Computed values

Formula, Case, Theory, Remark, Calculated change in Eg due only to the lattice strain from the dopants [eV]
crystalline germanium (Fd-3m) with 3.4×10²⁰ cm⁻³ of lead impurities occupying 0.781% of the lattice sites, "host at its undoped r2SCAN lattice constants, with an ordered array of neutral impurities", r²SCAN, not checked against measurements, -0.018